[PBEsol on HSE06 geometries] AlN (aluminum nitride), Zn-Ca pair (Zn_Al–Ca_Al), charge +1, spin 3/2, about Cs symmetry, nucleus: Al with 4 N at 1.86 to 1.90 Å, 1.9 Å from the atom with the most spin, mean of 2 alike, the lower in isotropic coupling's size of 2 such (remark: a state with opposed spins is lower; the ground state is unsure): quadrupole coupling constant C_Q(²⁷Al) = 4.91 MHz, net unpaired spin inside the atomic Voronoi polyhedron = -0.001 electrons